Simulation summary

transition-state theory on rev-vdW-DF2//r2SCAN+rVV10 (no better than guessing on published processes) predicts that the initial uptake of tricarbonyl(trimethylenemethane)ruthenium with no inhibitor on bare W(110) versus amorphous SiO2 with 4.1 OH per nm² (precursor at 10 Pa) (remark: this method missed its lab check on sticking probabilities; first steps on ideal surfaces, not a film's selectivity; one patch of a glass that a learned potential made; the reference surface relaxed to a lower form; the slab has a lower form; this approach missed its lab check on selectivity; uptake on W(110) may be too high) has a lg of the substrate-to-substrate uptake rate ratio, W(110) divided by SiO2, T = 150 °C of 8.7.